Relaxed structures from a DFT study of atomic O adsorbed on Mo(321) precovered with 3.6 N(CH3)2 per nm²

They can include metastable forms and reference structures, such as a clean host or a free molecule. Learned potentials proposed many of the starting structures, and made any amorphous part.

A slab (C8H24Mo66N4O), relaxed in rev-vdW-DF2 with the first 30 atoms held:
103
Lattice="9.9571 0 0 -1.9914 11.1768 0 0 0 25" pbc="T T F"
Mo 0 0 6
Mo 7.966 1.863 6
Mo 5.974 3.726 6
Mo 3.983 5.588 6
Mo 1.991 7.451 6
Mo 0 9.314 6
Mo 2.987 0.532 6.841
Mo 0.996 2.395 6.841
Mo 8.961 4.258 6.841
Mo 6.97 6.121 6.841
Mo 4.978 7.983 6.841
Mo 2.987 9.846 6.841
Mo 5.974 1.065 7.683
Mo 3.983 2.927 7.683
Mo 1.991 4.79 7.683
Mo 0 6.653 7.683
Mo 7.966 8.516 7.683
Mo 5.974 10.379 7.683
Mo 8.961 1.597 8.525
Mo 6.97 3.46 8.525
Mo 4.978 5.322 8.525
Mo 2.987 7.185 8.525
Mo 0.996 9.048 8.525
Mo -0.996 10.911 8.525
Mo 3.983 0.266 9.366
Mo 1.991 2.129 9.366
Mo 0 3.992 9.366
Mo 7.966 5.854 9.366
Mo 5.974 7.717 9.366
Mo 3.983 9.58 9.366
Mo 6.989 0.808 10.22
Mo 4.997 2.68 10.21
Mo 2.996 4.533 10.218
Mo 1.019 6.402 10.205
Mo -0.993 8.274 10.228
Mo 6.987 10.113 10.225
Mo 0.037 1.302 11.082
Mo 8.002 3.165 11.056
Mo 6.003 5.032 11.052
Mo 4.025 6.9 11.075
Mo 2.023 8.768 11.07
Mo 0.035 10.623 11.078
Mo 4.99 0.013 11.8
Mo 8.959 5.593 11.809
Mo 3.001 1.873 11.915
Mo 0.999 3.77 11.868
Mo 6.983 7.467 11.914
Mo 4.991 9.336 11.886
Mo 7.957 0.481 12.769
Mo 5.964 2.337 12.768
Mo 3.971 4.217 12.787
Mo 1.993 6.059 12.784
Mo 0.006 7.86 12.751
Mo 7.939 9.81 12.882
Mo 6.97 4.836 13.437
Mo 0.991 1.223 13.515
Mo 8.982 2.994 13.451
Mo 4.963 6.708 13.456
Mo 2.996 8.579 13.455
Mo 0.973 10.391 13.516
Mo 4.025 1.52 14.265
Mo 0.007 5.281 14.313
Mo 7.954 7.061 14.278
Mo 3.965 10.877 14.293
O -0.838 10.61 14.438
Mo 2.012 3.45 14.475
Mo 5.951 8.997 14.48
H 8.592 0.519 15.896
N 3.31 2.506 16.002
H 4.695 4.109 16.023
N 7.114 7.93 16.027
N 5.05 10.249 16.028
N 1.007 4.595 16.062
H 2.453 6.149 16.073
H -1.402 9.482 16.226
H 5.641 6.428 16.34
H 1.946 0.939 16.475
C 7.85 0.154 16.623
H -0.335 3.026 16.555
C 4.277 3.361 16.711
C 1.717 5.69 16.75
H 3.65 8.786 16.666
C 8.065 8.711 16.837
H 7.212 1.01 16.92
C 6.413 6.975 16.903
C 2.7 1.572 16.965
C 0.129 3.907 17.024
H 5.113 2.753 17.109
H 1.01 6.477 17.079
C 4.196 9.653 17.068
H 7.124 6.233 17.319
H -1.113 8.046 17.259
H 3.474 0.915 17.409
H -0.678 4.579 17.375
H 3.454 10.386 17.442
H 6.383 10.971 17.528
H 3.797 3.874 17.565
H 2.236 5.31 17.65
H 7.549 9.193 17.689
H 2.217 2.121 17.795
H 5.934 7.495 17.753
H 0.701 3.581 17.912
H 4.805 9.327 17.932

A slab (C8H24Mo66N4O), relaxed in rev-vdW-DF2 with the first 30 atoms held:
103
Lattice="9.9571 0 0 -1.9914 11.1768 0 0 0 25" pbc="T T F"
Mo 0 0 6
Mo 7.966 1.863 6
Mo 5.974 3.726 6
Mo 3.983 5.588 6
Mo 1.991 7.451 6
Mo 0 9.314 6
Mo 2.987 0.532 6.841
Mo 0.996 2.395 6.841
Mo 8.961 4.258 6.841
Mo 6.97 6.121 6.841
Mo 4.978 7.983 6.841
Mo 2.987 9.846 6.841
Mo 5.974 1.065 7.683
Mo 3.983 2.927 7.683
Mo 1.991 4.79 7.683
Mo 0 6.653 7.683
Mo 7.966 8.516 7.683
Mo 5.974 10.379 7.683
Mo 8.961 1.597 8.525
Mo 6.97 3.46 8.525
Mo 4.978 5.322 8.525
Mo 2.987 7.185 8.525
Mo 0.996 9.048 8.525
Mo -0.996 10.911 8.525
Mo 3.983 0.266 9.366
Mo 1.991 2.129 9.366
Mo 0 3.992 9.366
Mo 7.966 5.854 9.366
Mo 5.974 7.717 9.366
Mo 3.983 9.58 9.366
Mo 6.985 0.814 10.222
Mo 5.004 2.677 10.207
Mo 3.006 4.546 10.219
Mo 1.014 6.396 10.227
Mo -0.978 8.256 10.218
Mo 6.982 10.125 10.223
Mo 0.027 1.308 11.06
Mo 8.008 3.174 11.073
Mo 6.016 5.037 11.064
Mo 4.021 6.902 11.069
Mo 2.026 8.758 11.067
Mo 0.031 10.616 11.054
Mo 2.984 1.877 11.8
Mo 4.967 0.038 11.868
Mo 1.007 3.744 11.901
Mo -0.99 5.613 11.887
Mo 6.961 7.479 11.858
Mo 4.961 9.359 11.887
Mo 7.925 0.475 12.811
Mo 5.966 2.347 12.777
Mo 3.979 4.208 12.756
Mo 1.971 6.091 12.804
Mo -0.01 7.923 12.787
Mo 7.933 9.793 12.755
Mo 0.993 1.104 13.425
Mo 4.99 6.717 13.43
Mo 1.008 10.443 13.438
Mo 8.961 2.99 13.463
Mo 7.008 4.84 13.456
Mo 3.01 8.614 13.458
Mo 3.975 1.585 14.287
Mo 2.013 3.368 14.262
Mo 7.977 7.145 14.384
Mo 5.968 9.014 14.403
Mo 0.052 5.282 14.467
Mo 3.959 10.919 14.486
O 7.104 8.222 15.757
N 1.323 4.309 16.021
H 2.729 5.901 16.048
H 0.645 7.964 15.999
H 8.54 0.472 16.067
N 4.913 0.913 16.062
H 6.37 2.458 16.107
N -0.82 6.433 16.055
N 5.147 10.056 16.071
H -0.096 2.803 16.512
H 1.56 10.527 16.531
H 7.82 4.869 16.628
H 3.707 8.579 16.583
C 2.326 5.131 16.722
C -0.08 7.529 16.703
C 5.608 2.01 16.762
C 6.134 10.902 16.762
C 4.004 0.235 17.003
C 0.722 3.368 16.983
H -0.782 8.321 17.023
C 4.527 9.148 17.048
H 4.898 2.805 17.061
H 3.169 4.503 17.073
C 8.289 5.768 17.057
H 6.962 10.272 17.134
H 3.188 0.911 17.325
H 1.478 2.643 17.346
H 7.492 6.457 17.392
H 5.284 8.432 17.419
H 7.666 0.244 17.622
H 1.883 5.62 17.609
H 0.458 7.16 17.595
H 6.092 1.635 17.682
H 0.326 3.904 17.864
H 8.885 5.475 17.94
H 4.128 9.709 17.911
H 2.557 11.094 17.912

A slab (C8H24Mo66N4O), relaxed in rev-vdW-DF2 with the first 30 atoms held:
103
Lattice="9.9571 0 0 -1.9914 11.1768 0 0 0 25" pbc="T T F"
Mo 0 0 6
Mo 7.966 1.863 6
Mo 5.974 3.726 6
Mo 3.983 5.588 6
Mo 1.991 7.451 6
Mo 0 9.314 6
Mo 2.987 0.532 6.841
Mo 0.996 2.395 6.841
Mo 8.961 4.258 6.841
Mo 6.97 6.121 6.841
Mo 4.978 7.983 6.841
Mo 2.987 9.846 6.841
Mo 5.974 1.065 7.683
Mo 3.983 2.927 7.683
Mo 1.991 4.79 7.683
Mo 0 6.653 7.683
Mo 7.966 8.516 7.683
Mo 5.974 10.379 7.683
Mo 8.961 1.597 8.525
Mo 6.97 3.46 8.525
Mo 4.978 5.322 8.525
Mo 2.987 7.185 8.525
Mo 0.996 9.048 8.525
Mo -0.996 10.911 8.525
Mo 3.983 0.266 9.366
Mo 1.991 2.129 9.366
Mo 0 3.992 9.366
Mo 7.966 5.854 9.366
Mo 5.974 7.717 9.366
Mo 3.983 9.58 9.366
Mo 6.985 0.814 10.222
Mo 5.004 2.677 10.208
Mo 3.007 4.546 10.221
Mo 1.014 6.395 10.227
Mo -0.977 8.256 10.218
Mo 6.983 10.125 10.223
Mo 0.027 1.307 11.059
Mo 8.008 3.174 11.073
Mo 6.016 5.038 11.064
Mo 4.022 6.901 11.07
Mo 2.027 8.757 11.068
Mo 0.032 10.616 11.053
Mo 2.984 1.878 11.8
Mo 4.967 0.037 11.868
Mo 1.007 3.743 11.9
Mo -0.989 5.612 11.888
Mo 6.961 7.479 11.858
Mo 4.961 9.358 11.888
Mo 7.924 0.475 12.81
Mo 5.965 2.348 12.775
Mo 3.979 4.207 12.758
Mo 1.971 6.089 12.808
Mo -0.008 7.924 12.784
Mo 7.934 9.792 12.754
Mo 0.993 1.102 13.422
Mo 4.991 6.717 13.432
Mo 1.011 10.444 13.438
Mo 8.958 2.986 13.459
Mo 7.009 4.841 13.457
Mo 3.012 8.613 13.459
Mo 3.976 1.583 14.288
Mo 2.006 3.36 14.263
Mo 7.982 7.145 14.386
Mo 5.971 9.012 14.403
Mo 0.055 5.285 14.466
Mo 3.965 10.922 14.485
O 7.113 8.227 15.756
H 0.679 8.001 15.934
N 1.268 4.252 16.029
N -0.782 6.468 16.049
H 8.54 0.471 16.07
N 4.942 0.94 16.059
H 6.404 2.479 16.068
H 2.682 5.832 16.143
N 5.149 10.054 16.071
H -0.166 2.732 16.427
H 3.718 8.568 16.578
H 1.603 10.554 16.57
C 5.644 2.047 16.735
H 7.867 4.919 16.68
C -0.031 7.578 16.661
C 2.247 5.053 16.784
C 6.133 10.902 16.764
C 0.632 3.286 16.943
C 4.045 0.274 17.02
H 4.939 2.853 17.021
H -0.729 8.375 16.98
C 4.531 9.143 17.047
C 8.351 5.823 17.082
H 6.961 10.272 17.14
H 3.07 4.411 17.157
H 3.227 0.951 17.336
H 1.374 2.552 17.316
H 7.566 6.52 17.427
H 5.291 8.432 17.421
H 0.526 7.228 17.55
H 7.662 0.244 17.622
H 6.132 1.689 17.66
H 1.771 5.526 17.663
H 0.2 3.798 17.822
H 4.123 9.701 17.908
H 2.607 11.155 17.93
H -0.987 5.541 17.953

A slab (C8H24Mo66N4O), relaxed in rev-vdW-DF2 with the first 30 atoms held:
103
Lattice="9.9571 0 0 -1.9914 11.1768 0 0 0 25" pbc="T T F"
Mo 0 0 6
Mo 7.966 1.863 6
Mo 5.974 3.726 6
Mo 3.983 5.588 6
Mo 1.991 7.451 6
Mo 0 9.314 6
Mo 2.987 0.532 6.841
Mo 0.996 2.395 6.841
Mo 8.961 4.258 6.841
Mo 6.97 6.121 6.841
Mo 4.978 7.983 6.841
Mo 2.987 9.846 6.841
Mo 5.974 1.065 7.683
Mo 3.983 2.927 7.683
Mo 1.991 4.79 7.683
Mo 0 6.653 7.683
Mo 7.966 8.516 7.683
Mo 5.974 10.379 7.683
Mo 8.961 1.597 8.525
Mo 6.97 3.46 8.525
Mo 4.978 5.322 8.525
Mo 2.987 7.185 8.525
Mo 0.996 9.048 8.525
Mo -0.996 10.911 8.525
Mo 3.983 0.266 9.366
Mo 1.991 2.129 9.366
Mo 0 3.992 9.366
Mo 7.966 5.854 9.366
Mo 5.974 7.717 9.366
Mo 3.983 9.58 9.366
Mo 6.988 0.806 10.226
Mo 4.994 2.664 10.219
Mo 3.01 4.536 10.206
Mo 1.011 6.405 10.215
Mo -0.986 8.254 10.226
Mo 6.996 10.12 10.216
Mo 2.014 8.754 11.049
Mo 0.033 1.301 11.06
Mo 8 3.17 11.061
Mo 6.026 5.042 11.062
Mo 4.009 6.899 11.065
Mo 0.038 10.623 11.079
Mo 0.995 3.736 11.805
Mo 4.964 9.322 11.84
Mo 4.968 0.015 11.911
Mo 2.977 1.897 11.876
Mo -0.969 5.608 11.912
Mo 6.992 7.473 11.877
Mo 7.958 0.455 12.782
Mo 5.96 2.373 12.788
Mo 3.98 4.2 12.77
Mo 2.011 6.085 12.767
Mo 0.013 7.962 12.791
Mo 7.973 9.775 12.795
Mo 8.963 2.968 13.44
Mo 5.038 6.628 13.424
Mo 1.006 1.131 13.456
Mo 6.981 4.833 13.465
Mo 3.007 8.543 13.546
Mo 0.998 10.463 13.462
Mo 1.985 3.453 14.293
Mo 0.032 5.255 14.265
Mo 5.945 8.927 14.305
Mo 3.921 10.926 14.283
Mo 3.976 1.624 14.478
Mo 7.964 7.161 14.465
O 4.09 9.137 15.232
H 0.759 7.879 15.912
N 5.217 0.719 16.037
H 6.684 2.252 16.018
N -0.638 6.283 15.996
N 2.975 2.801 16.057
H 4.444 4.331 16.05
N 6.891 8.181 16.071
H -1.72 9.819 16.184
H 5.634 6.519 16.455
H 1.626 1.244 16.577
H 7.931 4.786 16.596
C 0.351 7.165 16.642
H 1.746 10.463 16.557
C 6.24 1.531 16.718
C 3.702 3.891 16.733
C 7.519 9.282 16.821
C 2.086 2.137 17.027
C 8.743 5.394 17.02
C 6.013 7.415 16.97
C 2.581 11.01 17.02
H 7.049 0.883 17.111
H 3.009 4.693 17.057
H 1.192 6.572 17.053
H 6.757 10.004 17.177
H 5.144 8.027 17.277
H 1.274 2.818 17.35
H -0.44 4.708 17.42
H 3.305 10.265 17.4
H -0.109 7.723 17.479
H 5.802 2.075 17.576
H 4.217 3.511 17.635
H 8.045 8.893 17.714
H 4.189 0.413 17.877
H 2.646 1.836 17.93
H 8.347 5.978 17.871
H 6.556 7.099 17.878

A slab (C8H24Mo66N4O), relaxed in rev-vdW-DF2 with the first 30 atoms held:
103
Lattice="9.9571 0 0 -1.9914 11.1768 0 0 0 25" pbc="T T F"
Mo 0 0 6
Mo 7.966 1.863 6
Mo 5.974 3.726 6
Mo 3.983 5.588 6
Mo 1.991 7.451 6
Mo 0 9.314 6
Mo 2.987 0.532 6.841
Mo 0.996 2.395 6.841
Mo 8.961 4.258 6.841
Mo 6.97 6.121 6.841
Mo 4.978 7.983 6.841
Mo 2.987 9.846 6.841
Mo 5.974 1.065 7.683
Mo 3.983 2.927 7.683
Mo 1.991 4.79 7.683
Mo 0 6.653 7.683
Mo 7.966 8.516 7.683
Mo 5.974 10.379 7.683
Mo 8.961 1.597 8.525
Mo 6.97 3.46 8.525
Mo 4.978 5.322 8.525
Mo 2.987 7.185 8.525
Mo 0.996 9.048 8.525
Mo -0.996 10.911 8.525
Mo 3.983 0.266 9.366
Mo 1.991 2.129 9.366
Mo 0 3.992 9.366
Mo 7.966 5.854 9.366
Mo 5.974 7.717 9.366
Mo 3.983 9.58 9.366
Mo 6.988 0.806 10.219
Mo 4.991 2.674 10.224
Mo 3.003 4.539 10.22
Mo 1.021 6.403 10.207
Mo -0.977 8.272 10.22
Mo 6.988 10.121 10.227
Mo 0.035 1.306 11.069
Mo 7.998 3.165 11.055
Mo 6.002 5.033 11.059
Mo 4.026 6.899 11.073
Mo 2.034 8.764 11.062
Mo 0.039 10.626 11.068
Mo -0.999 5.603 11.799
Mo 4.97 0.029 11.857
Mo 2.969 1.907 11.887
Mo 0.986 3.764 11.87
Mo 6.981 7.468 11.901
Mo 4.985 9.338 11.888
Mo 7.956 0.474 12.785
Mo 5.944 2.341 12.756
Mo 3.94 4.2 12.815
Mo 1.983 6.076 12.77
Mo -0.005 7.933 12.756
Mo 7.944 9.816 12.807
Mo 8.978 2.997 13.443
Mo 6.969 4.827 13.425
Mo 1.006 10.442 13.429
Mo 1.017 1.159 13.454
Mo 4.975 6.712 13.46
Mo 3.027 8.567 13.454
Mo -0.004 5.311 14.29
Mo 7.982 7.088 14.262
Mo 3.97 1.556 14.403
Mo 3.994 10.871 14.385
Mo 1.979 3.481 14.482
Mo 6.028 9.012 14.466
O 5.105 0.766 15.758
H 8.626 0.56 15.941
N 1.024 4.735 16.049
H 2.497 6.262 15.96
N 7.25 7.989 16.027
N 5.185 10.192 16.049
N 3.092 2.541 16.078
H -1.29 9.566 16.121
H 4.476 4.144 16.196
H 5.819 6.471 16.442
H 1.659 1.02 16.464
C 7.92 0.127 16.667
H -0.325 3.208 16.652
C 1.757 5.858 16.666
H 3.884 8.634 16.674
C 4.042 3.366 16.841
C 8.233 8.793 16.772
H 1.067 6.677 16.949
C 6.622 7.027 16.95
H 7.216 0.916 16.99
C 2.442 1.588 16.991
C 0.16 4.106 17.062
H -0.9 8.154 17.146
C 4.36 9.54 17.078
H 4.862 2.727 17.22
H 7.367 6.294 17.319
H 3.193 0.874 17.377
H -0.631 4.804 17.398
H 3.569 10.232 17.421
H 2.275 5.525 17.584
H 7.763 9.276 17.648
H 6.489 10.953 17.552
H 3.543 3.844 17.703
H 6.198 7.542 17.831
H 1.983 2.109 17.851
H 0.749 3.821 17.953
H 4.977 9.261 17.951

A slab (C8H24Mo66N4), relaxed in rev-vdW-DF2 with the first 30 atoms held:
102
Lattice="9.9571 0 0 -1.9914 11.1768 0 0 0 25" pbc="T T F"
Mo 0 0 6
Mo 7.966 1.863 6
Mo 5.974 3.726 6
Mo 3.983 5.588 6
Mo 1.991 7.451 6
Mo 0 9.314 6
Mo 2.987 0.532 6.841
Mo 0.996 2.395 6.841
Mo 8.961 4.258 6.841
Mo 6.97 6.121 6.841
Mo 4.978 7.983 6.841
Mo 2.987 9.846 6.841
Mo 5.974 1.065 7.683
Mo 3.983 2.927 7.683
Mo 1.991 4.79 7.683
Mo 0 6.653 7.683
Mo 7.966 8.516 7.683
Mo 5.974 10.379 7.683
Mo 8.961 1.597 8.525
Mo 6.97 3.46 8.525
Mo 4.978 5.322 8.525
Mo 2.987 7.185 8.525
Mo 0.996 9.048 8.525
Mo -0.996 10.911 8.525
Mo 3.983 0.266 9.366
Mo 1.991 2.129 9.366
Mo 0 3.992 9.366
Mo 7.966 5.854 9.366
Mo 5.974 7.717 9.366
Mo 3.983 9.58 9.366
Mo 6.993 0.808 10.211
Mo 4.993 2.677 10.219
Mo 3.001 4.53 10.226
Mo 1.019 6.397 10.211
Mo -0.981 8.265 10.219
Mo 6.984 10.118 10.226
Mo 0.043 1.31 11.076
Mo 8 3.168 11.06
Mo 6.006 5.035 11.064
Mo 4.026 6.898 11.076
Mo 2.026 8.756 11.06
Mo 0.032 10.624 11.064
Mo 4.979 0.013 11.814
Mo -0.995 5.602 11.814
Mo 2.997 1.884 11.915
Mo 0.994 3.755 11.885
Mo 6.98 7.472 11.914
Mo 4.977 9.342 11.885
Mo 7.96 0.479 12.783
Mo 5.967 2.338 12.765
Mo 3.96 4.227 12.805
Mo 1.987 6.067 12.784
Mo -0.007 7.926 12.765
Mo 7.943 9.816 12.805
Mo 8.98 2.986 13.45
Mo 6.972 4.837 13.441
Mo 0.998 10.425 13.441
Mo 0.985 1.138 13.467
Mo 4.968 6.726 13.467
Mo 3.007 8.574 13.45
Mo 3.991 1.514 14.271
Mo 0.011 5.3 14.304
Mo 7.974 7.102 14.271
Mo 3.995 10.889 14.303
Mo 1.996 3.445 14.475
Mo 5.98 9.034 14.475
H 8.455 0.572 16.045
N 3.261 2.482 16.011
H 4.685 4.056 16.025
N 7.245 8.071 16.011
H -1.293 9.649 16.027
N 1.014 4.613 16.054
H 2.474 6.154 16.053
N 5.003 10.208 16.053
H 1.826 0.993 16.503
H 5.818 6.572 16.499
H -0.334 3.054 16.565
H 3.655 8.652 16.57
C 7.716 0.127 16.728
C 4.246 3.321 16.716
C 1.734 5.707 16.733
C 8.229 8.912 16.717
C 2.631 1.571 16.982
C 0.132 3.939 17.023
C 6.617 7.157 16.98
C 4.124 9.536 17.026
H 7.017 0.924 17.05
H 5.066 2.697 17.123
H 1.035 6.502 17.059
H -0.906 8.289 17.122
H 3.375 0.857 17.386
H -0.673 4.617 17.366
H 7.365 6.449 17.389
H 3.32 10.217 17.369
H 3.776 3.852 17.564
H 2.251 5.328 17.636
H 7.757 9.438 17.567
H 6.241 10.929 17.632
H 2.21 2.133 17.836
H 6.188 7.717 17.832
H 0.703 3.622 17.916
H 4.697 9.22 17.917
